AuCu2Zn (I-4m2) by HISS => calculated band gap 0.0 eV
Pb3TeO4I2 (Amm2) by DFT-HSE06 (remark: doubtful) => hole mass (harmonic mean over directions) 0.768 m_e
YMoO3 (Pnma), -1.2% uniaxial strain along [001] by DFT-HSE06 (remark: not the ground state) => calculated band gap 1.7 eV
BaZrN2 (P4/nmm) by DFT-PBEsol => volume 18 Å³ per atom